Computed values

Task: estimate the PBEsol result for Ag2In3 (C2/m).
Answer: frequency of the lowest Γ-point optical mode (negative values denote imaginary frequencies) 45.48 cm^-1

Q: What does PBEsol give for Au2Cu2SnSb (I4mm)?
A: The frequency of the lowest Γ-point optical mode (negative values denote imaginary frequencies) is 26.63 cm^-1.

Task: estimate the r²SCAN result for CrCo5 (C2/m) (remark: doubtful).
Answer: frequency of the lowest Γ-point optical mode (negative values denote imaginary frequencies) 182.7 cm^-1

Task: estimate the PET-OMat-S (machine-learned potential) result for TiTaWAl (F-43m).
Answer: frequency of the lowest Γ-point optical mode (negative values denote imaginary frequencies) 137.5 cm^-1

Task: estimate the MACE-MPA-0 (machine-learned potential) result for FeRh3Al2 (P4/mmm).
Answer: frequency of the lowest Γ-point optical mode (negative values denote imaginary frequencies) 103.4 cm^-1

Task: estimate the PET-OMat-S (machine-learned potential) result for Pt5NiCu6 (Immm).
Answer: frequency of the lowest Γ-point optical mode (negative values denote imaginary frequencies) 72.66 cm^-1

Task: estimate the PBEsol result for Ti3VC2N2 (C2/m).
Answer: frequency of the lowest Γ-point optical mode (negative values denote imaginary frequencies) 193.1 cm^-1

Q: What does rVV10 give for Cu2TeBr6 (R-3)?
A: The frequency of the lowest Γ-point optical mode (negative values denote imaginary frequencies) is 42.08 cm^-1.